Simulation summary

## rhombohedral YCoF₆ (R3̄, no. 148)
r²SCAN results
magnetic moment per atom: 0.50 μB/atom

## C40 TiSi2 (P6222)
DFT-LDA results
calculated E_gap: 0.00 eV
experiment: TiSi2 (ε): band gap 0 eV (metallic, no gap)

## tetragonal Ga₄P₂BiSb (P4̄m2, no. 115)
HSE results
cell volume per atom: 25.0 A^3/atom

## trigonal TlCdSbCl₆ (P312, no. 149)
GGA-PBEsol results
static dielectric constant: 14.6

## CaMg7O8 (P3m1)
HSE results
cell volume per atom: 12.4 A^3/atom

## tetragonal Al₄CuIr (I422, no. 97)
PET-OMAD-S (machine-learned potential) results
G_Hill: 16.88 GPa
Young's modulus (Voigt–Reuss–Hill average): 48.46 GPa
highest Gamma-point phonon wavenumber of the calculated cell: 347.3 1/cm
Poisson's ratio ν_H in the Hill approximation: 0.435

## tetragonal Sr₂SeH₂ (I4/mmm, no. 139)
AM05 results
formation energy per atom: -1.08 eV/atom

## rhombohedral Ge₇Sb (R3m, no. 160)
HSE results
remark: doubtful: the cell is unstable against strain in DFT
incompressibility: 77 GPa

## orthorhombic NbAsS (Immm, no. 71)
GGA-PBEsol results
lowest q = 0 optical phonon frequency ν_opt (minus sign if imaginary): -48.06 1/cm

## orthorhombic Ca₂Pd₄SiGeAs₂ (Amm2, no. 38)
SevenNet-0 (machine-learned potential) results
cell volume per atom: 18.9 A^3/atom

## orthorhombic V₄FeMo₃ (Fmmm, no. 69)
SevenNet-0 (machine-learned potential) results
remark: without LO-TO splitting
ω_max(Γ): 220 1/cm

## monoclinic C₂BiO₃ (C2/m, no. 12), -2.4% biaxial strain parallel to (100)
MACE-MPA-0+D3(BJ) (machine-learned potential) results
lowest q = 0 optical phonon frequency ν_opt (minus sign if imaginary): 48.49 1/cm

## monoclinic NaMgCuSe₂ (P2/c, no. 13)
GGA-PBEsol results
formation energy per atom: -0.80 eV/atom

## tetragonal ordered Ba₀.₅Sr₁.₅Zn (P4mm, no. 99), -1% uniaxial strain parallel to [001]
HSE results
density of states within about 0.2 eV of the Fermi energy: 0.846 states/eV per atom
strain energy: 0.432 meV atom⁻¹
applied uniaxial stress (σ > 0 for tension): -0.285 GPa

## rhombohedral ordered AlP₀.₈Sb₀.₂ (R3m, no. 160)
PET-OMat-S (machine-learned potential) results
C44: 36.96 GPa
Poisson's ratio ν_H in the Hill approximation: 0.265
hardness (Vickers, empirical estimate): 6.068 GPa
isotropic aggregate V_P: 6.683 km/s
v_t (polycrystal): 3.779 km/s
Debye temperature from elastic constants: 443.5 K

## monoclinic magnesium metasilicate (MgSiO₃) (C2/m, no. 12)
GGA-PBEsol results
hole effective mass m_h* harmonically averaged over directions: 2.554 mₑ
G_Hill: 83.97 GPa
Young's modulus (Voigt–Reuss–Hill average): 208.2 GPa
Poisson's ratio ν_H in the Hill approximation: 0.240
isotropic aggregate V_P: 8.597 km/s
experiment: MgSiO3 (orthorhombic): Poisson's ratio 0.216 (single crystal, 298 K, Hill average from single-crystal elastic constants, Brillouin scattering); MgSiO3 (perovskite, Pnma): shear modulus 175 GPa (298 K), longitudinal speed of sound 10.94 km/s (298 K, isotropic average); MgSiO3 (phase not stated): Young's modulus 90 GPa (ceramic)